Computed values

Formula  Symmetry  System  Method  Remark  Result
Zn3AuSbO6  No. 167  -  SevenNet-l3i5 (machine-learned potential)  without LO-TO splitting  maximum zone-center phonon frequency (no LO-TO splitting) 689 cm-1
hexagonal La2O2S  -  +2.25% shear strain between [11-20] and [1-100]  PBE  -  static εr 17.5